First-principles data

Within transition-state theory on rev-vdW-DF2//r2SCAN+rVV10, MoCl5 adsorbed on a full inhibitor layer of aniline (bound by aniline → C6H6N* + ½ H2; 4.5 per nm²) on clean (100) surface of TiN (1.78 nm² surface unit cell) (remark: not checked against measurements; it binds more strongly between the inhibitors; its electronic state is in doubt; the adsorbed precursor is ionized, so this holds only at about one per cell; with estimated vibrations) is found to have an Arrhenius Ea for molecular desorption at 400 °C of 0.81 eV, a log10 of the molecular desorption rate constant in s⁻¹ at 250 °C of 9.0, a log10 of the molecular desorption rate constant in s⁻¹ at 400 °C of 10.8 and a log10 of the molecular desorption rate constant in s⁻¹ at 550 °C of 11.9.
HfCl4 adsorbed on a full inhibitor layer of (dimethylamino)trimethylsilane (bound by SiMe3(NMe2) → SiC3H9* + C2H6N*; 0.8 per nm²) on pristine amorphous HfO2 (1.19 nm² surface unit cell) was studied in transition-state theory on optB88-vdW//r2SCAN+rVV10 (remark: not checked against measurements; one patch of a glass that a learned potential made; with estimated vibrations), where its Arrhenius Ea for molecular desorption at 250 °C equals 2.79 eV, its log10 of the molecular desorption rate constant in s⁻¹ at 150 °C equals -16.2, its log10 of the molecular desorption rate constant in s⁻¹ at 250 °C equals -9.8 and its log10 of the molecular desorption rate constant in s⁻¹ at 350 °C equals -5.5.